Calculated properties

crystal	case	method	remark	result
bare Ge(001)-2×1	gain peak (mostly the symmetric Ge-H stretch of GeH3 bonded to Ge) in the infrared difference spectrum (after less before, reacting groups only, field normal to the surface, 20 cm-1 line width) of the step GeH4(g) → GeH3* + H* (at the two atoms of one dimer (bare Ge and bare Ge)), cell area 2.6 nm²	r2SCAN+rVV10	the product may have lower forms	harmonic wavenumber 2115 cm-1
cubic In2O3	F_O-Si_In associate, charge +2, C1 symmetry, local vibrational mode: the 2nd highest of 5	HSE06 at r2SCAN's lattice	its lab check passed, but had no case like this	harmonic wavenumber 770 cm-1
amorphous InGaZnO4 with 6.9 OH per nm²	band of the Si-O stretch of O bonded to Ga and Si (one mode per cell) at the reacting site after the step O-H* + Si2Cl6 → O-Si(SiCl3)Cl2* + HCl (SiCl3 = trichlorosilyl), 1.2 nm² cell	r2SCAN+rVV10	such values missed their lab check in r2SCAN+rVV10; one small patch, and a learned potential made the glass; the product may have lower forms	harmonic wavenumber 1053 cm-1; harmonic wavenumber with D in place of H 1053 cm-1
bare Cu2O(111)	band of the antisymmetric Cu-O stretch of O bonded to three Cu and Hf (one mode per cell) at the reacting site after the step HfCl4 → HfCl3* + Cl*, 1.2 nm² cell	DFT-PBEsol	such values missed their lab check in r2SCAN+rVV10; another termination may be more stable; the product may have lower forms	harmonic wavenumber 508 cm-1